DFT results

gas-phase reaction SnH2(NMe2)2 → SnH2(NMe2) + NMe2 by CCSD(T)//PBE0-D3(BJ) (remark: not checked against measurements) → bond dissociation enthalpy at 298 K 251.4 kJ/mol
the gas-phase reaction ZnH(OiPr) → ZnH + OiPr by ωB97M(2)//PBE0-D3(BJ) (remark: not checked against measurements) → bond dissociation enthalpy at 298 K 381.4 kJ/mol
the gas-phase reaction TaEtCl4 → TaEtCl3 + Cl by PBE0-D3(BJ) → bond dissociation enthalpy at 298 K 374.6 kJ/mol, reaction entropy at 298 K and 1 bar 148 J/(mol K)
gas-phase reaction AlMe2(OMe) → AlMe(OMe) + Me by ωB97M-V//PBE0-D3(BJ) (remark: not checked against measurements) → bond dissociation enthalpy at 298 K 356.5 kJ/mol, Gibbs energy of reaction at 298 K and 1 bar 312 kJ/mol, Gibbs energy of reaction at 500 K and 1 bar 281 kJ/mol, Gibbs energy of reaction at 700 K and 1 bar 250 kJ/mol
the gas-phase reaction ZrF(OMe)3 → Zr(OMe)3 + F by ωB97M(2)//PBE0-D3(BJ) (remark: not checked against measurements) → bond dissociation enthalpy at 298 K 642.4 kJ/mol
the gas-phase reaction AsF3 → AsF2 + F by ωB97M(2)//PBE0-D3(BJ) → bond dissociation enthalpy at 298 K 486.0 kJ/mol
gas-phase reaction GaH2(NMe2) → GaH2 + NMe2 by r²SCAN-D4//PBE0-D3(BJ) (remark: not checked against measurements) → bond dissociation enthalpy at 298 K 316.9 kJ/mol
the gas-phase reaction Hf(MeCp)Br3 → Hf(MeCp)Br2 + Br by ωB97M-V//PBE0-D3(BJ) (remark: not checked against measurements) → bond dissociation enthalpy at 298 K 410.3 kJ/mol, Gibbs energy of reaction at 298 K and 1 bar 367 kJ/mol, Gibbs energy of reaction at 500 K and 1 bar 336 kJ/mol, Gibbs energy of reaction at 700 K and 1 bar 306 kJ/mol